First-principles data

Task: estimate the HSE06 with r²SCAN's spin-orbit shift result for 1L-BiOBr/1L-SnS2.
Answer: computed lower sheet's gap 2.457 eV and computed upper sheet's gap 3.083 eV

Q: What does HSE06 with r²SCAN's spin-orbit shift give for Mo0.25W0.75Te2 on SnS?
A: The computed lower sheet's gap is 2.126 eV and the computed upper sheet's gap is 1.223 eV.